First-principles data

| Compound | Method | Energy from the start [eV] |
|---|---|---|
| Si: silicon with 1 As, 1 F and 2 H added, and 2 Si removed, structure 04bc96 | PBEsol | -1.07 |